Simulation summary

InCu6O8(111) surface (space group Fm-3m), slab: large | r²SCAN | ΔE_F* (r2SCAN) 0.10 eV
GaInAs2 (space group P-42c) | HSE06 | theoretical lowest direct bandgap 0.70 eV | theoretical band gap in the presence of spin-orbit coupling 0.59 eV; vs lab value: Ga0.5In0.5As (alloy): band gap = 0.8 eV (polycrystal, 100 K, direct, n = 5e16 to 2.5e18 cm-3, photoconductivity); Ga0.5In0.5As (alloy, F-43m): band gap = 0.81 eV
Cs6Tl2YTe4F23 (space group P-1) | r²SCAN+rVV10 | ρ_calc 4.70 g cm⁻³ | energy above the convex hull of competing phases 107 meV per atom | E_coh per atom 3.87 eV/atom
Ba24AgN8F23 (space group P1), (100) surface | r²SCAN | E_surf 0.3 J/m²